First-principles data

Calculations on Ba3Cu6SiGe2 (space group C2/m) ((001) in-plane biaxial strain of +0.75%) with SevenNet-0 (machine-learned potential) yield a total energy per atom referenced to zero strain of 0.933 meV atom⁻¹ and a direction-averaged in-plane stress σ_ip (positive for tension) of 0.886 GPa.
With SCAN, we obtain for antifluorite dimagnesium germanide (space group Fm-3m) ((111) in-plane biaxial strain of +1%) a total energy per atom referenced to zero strain of 1.519 meV atom⁻¹ and a direction-averaged in-plane stress σ_ip (positive for tension) of 1.269 GPa.
With DFT (r2SCAN), we obtain for A15 Zr3Au (+3% (111) biaxial strain, out-of-plane dimension fixed) (remark: doubtful) a total energy per atom referenced to zero strain of 29.06 meV atom⁻¹.
With DFT (r2SCAN), we obtain for KAlO2 (space group Pbca) (-1.6% biaxial strain in the (001) plane) a total energy per atom referenced to zero strain of 2.446 meV atom⁻¹ and a direction-averaged in-plane stress σ_ip (positive for tension) of -1.758 GPa.
Calculations on Fe5Sn (space group P-3m1) (-4.5% biaxial strain in the (0001) plane) with DFT-PBEsol (remark: doubtful) yield a total energy per atom referenced to zero strain of 64.12 meV atom⁻¹.
With PET-OMat-S+D3(BJ) (machine-learned potential), we obtain for ScHI2 (space group R3m) (applied [1-100]–[0001] shear of +4.5%) a total energy per atom referenced to zero strain of 0.804 meV atom⁻¹ and a τ_shear of 0.280 GPa.
With PET-MAD-S 1.6 (machine-learned potential), we obtain for vacancy-ordered double perovskite Cs2TeBr6 (space group Fm-3m) (+1.5% uniaxial strain along [001]) a total energy per atom referenced to zero strain of 0.277 meV atom⁻¹ and an applied uniaxial stress (σ > 0 for tension) of 0.186 GPa.
Calculations on Ni2AgCu2Al5 (space group C2/m) ((010) in-plane biaxial strain of +2.4%) with DFT (r2SCAN) (remark: doubtful) yield a total energy per atom referenced to zero strain of 11.52 meV atom⁻¹.
Calculations on C7H6FN3O4S2 (space group P1) ((001) in-plane biaxial strain of +2.4%) with r²SCAN+D3(BJ) yield a total energy per atom referenced to zero strain of 0.736 meV atom⁻¹ and a direction-averaged in-plane stress σ_ip (positive for tension) of 0.456 GPa.
Calculations on calcium iridate (CaIrO3) (space group P6322) ((0001) in-plane biaxial strain of +1.5%) with hybrid DFT (HSE06) (remark: doubtful) yield a total energy per atom referenced to zero strain of 3.799 meV atom⁻¹.
Calculations on Ba2BiBr (space group R-3m) (-3% (0001) biaxial strain, out-of-plane dimension fixed) with hybrid DFT (HSE06) (remark: doubtful: two programs disagree under PBEsol) yield a total energy per atom referenced to zero strain of 14.70 meV atom⁻¹.
Calculations on dicalcium stannate (Ca2SnO4) (space group Pbam) (+3% (010) biaxial strain, out-of-plane dimension fixed) with DFT-PBEsol yield a total energy per atom referenced to zero strain of 19.72 meV atom⁻¹ and a direction-averaged in-plane stress σ_ip (positive for tension) of 7.863 GPa.
Calculations on ordered Mo0.5W2.5Ir2Ni (space group Cm) ((001) in-plane biaxial strain of +2.4%) with DFT-PBEsol (remark: doubtful) yield a total energy per atom referenced to zero strain of 21.16 meV atom⁻¹.
Calculations on Na2SiMoN4 (space group I-4) ((001) in-plane biaxial strain of +1.5%) with DFT (r2SCAN) yield a total energy per atom referenced to zero strain of 2.164 meV atom⁻¹ and a direction-averaged in-plane stress σ_ip (positive for tension) of 1.700 GPa.
With DFT (r2SCAN), we obtain for PoSe3 (space group Im-3m) (+2.25% biaxial strain in the (001) plane, other dimensions held) (remark: doubtful) a total energy per atom referenced to zero strain of 11.56 meV atom⁻¹.
Calculations on gallium orthoniobate (GaNbO4) (space group C2/m) (+1.5% axial strain along [100] at fixed cross-section) with PET-OMat-S (machine-learned potential) yield a total energy per atom referenced to zero strain of 1.993 meV atom⁻¹ and an applied uniaxial stress (σ > 0 for tension) of 3.197 GPa.
Calculations on YBiO4 (space group I41/amd) ((001) in-plane biaxial strain of -0.8%) with DFT-PBEsol yield a total energy per atom referenced to zero strain of 1.345 meV atom⁻¹ and a direction-averaged in-plane stress σ_ip (positive for tension) of -1.492 GPa.
Calculations on In3ScO6 (space group R-3) (applied [11-20]–[0001] shear of +1.8%) with DFT (r2SCAN) yield a total energy per atom referenced to zero strain of 0.921 meV atom⁻¹ and a τ_shear of 1.220 GPa.
Calculations on ZrSnS4 (space group P-4m2) (-2% axial strain in the [001] direction) with vdW-DF2 yield a total energy per atom referenced to zero strain of 1.355 meV atom⁻¹ and an applied uniaxial stress (σ > 0 for tension) of -0.802 GPa.
Calculations on Ag4Co (space group Ibam) (+1.5% axial strain in the [100] direction) with EAM (force field) yield a total energy per atom referenced to zero strain of 0.625 meV atom⁻¹ and an applied uniaxial stress (σ > 0 for tension) of 0.793 GPa.
Calculations on caesium hexafluoroosmate(V) (CsOsF6) (space group R-3m) (-0.5% axial strain in the [1-100] direction) with SevenNet-l3i5 (machine-learned potential) yield a total energy per atom referenced to zero strain of 0.045 meV atom⁻¹ and an applied uniaxial stress (σ > 0 for tension) of -0.143 GPa.
With DFT (r2SCAN), we obtain for Bi2TeO6 (space group Cmce) (+1% uniaxial strain along [010]) a total energy per atom referenced to zero strain of 0.304 meV atom⁻¹ and an applied uniaxial stress (σ > 0 for tension) of 1.125 GPa.
With PET-OMAD-S (machine-learned potential), we obtain for BaCdPt (space group P4/nmm) (+1.2% biaxial strain in the (001) plane) a total energy per atom referenced to zero strain of 1.393 meV atom⁻¹ and a direction-averaged in-plane stress σ_ip (positive for tension) of 0.776 GPa.
With DFT (r2SCAN), we obtain for monoclinic strontium monoaluminate ((100) in-plane biaxial strain of -1.5%) a total energy per atom referenced to zero strain of 2.927 meV atom⁻¹ and a direction-averaged in-plane stress σ_ip (positive for tension) of -2.077 GPa.